DFT results

RS-DDH gives LaYbH2O4 (Pm) (-2.4% biaxial strain in the (100) plane) an energy at which optical absorption first reaches 10 per micrometre of 7.198 eV, a reflectance at 589 nm of 8.509 %, an optical constant n at 589 nm of 1.824, an extinction coefficient k at 589 nm of 0.000, an optical constant n at 193 nm of 2.120 and an extinction coefficient k at 193 nm of 0.004.